DFT results

- MnPu2N3 (space group Immm): r²SCAN E_form -1.36 eV/atom
- TlPt2S3 (space group P-3m1): r2SCAN, of the electrons alone refractive index (RI) 3.497
- Pd3Pb2Se2 (space group R-3m): r2SCAN+rVV10 width of the hyperbolic energy window 0.00 eV, C*_ab 1, L* 75, CIE a* -1, b* 0.00, smallest principal plasma frequency ħω_p 2.17 eV
- GaSiP (space group Imm2): DD-r2SCANH with spin-orbit coupling calculated E_gap 1.72 eV